DFT results

Task: estimate the DFT-HSE06 result for the (100) surface of AgF3 [Pnma] (8.6 Å film) (remark: doubtful).
Answer: calculated energy gap 0.55 eV

Task: estimate the DFT-r2SCAN result for trigonal Ba3MnSb2O6 [No. 164].
Answer: net spin moment 0.37 μB/atom

Task: estimate the DFT-HSE06 result for the (10-11) surface of Pd3S2 [R32] (13.1 Å film).
Answer: work function φ 5.04 eV

Task: estimate the DFT-r2SCAN result for a copper dopant on a platinum site (Cu_Pt) (site 3 of 4) in tetragonal MoPt9In2 [No. 123] (1 in 18).
Answer: a-axis length 3.977 Å, c-axis lattice parameter 11.95 Å, mean dopant-site bond length (CN = 12) 2.818 Å and volumetric strain based on volume per atom -0.709 %

Q: What does DFT (LDA) give for a boron dopant on a gallium site (B_Ga) in orthorhombic ordered In0.75Ga0.25As [No. 38] (1 in 4) (remark: doubtful: it includes the strain energy of another functional's geometry)?
A: The substitutional energy is 1.98 eV.

Q: What does DFT-HSE06 give for a (110)-oriented surface of cubic MgZrPtPd [No. 216] (9.2 Å film) (remark: doubtful)?
A: The DOS near EF (about ±0.2 eV) is 0.513 states/eV per atom.

Task: estimate the r2SCAN+D3(BJ) result for triclinic Y6S3Te2Se4 [No. 1].
Answer: avg. distance from Te to its 3 NNs 3.033 Å

Task: estimate the DFT-HSE06 result for monoclinic In6Al5GeP10Sb2 [No. 8] (close pair) (remark: doubtful: it includes the strain energy of another functional's geometry).
Answer: pair interaction energy (negative = attractive) 0.038 eV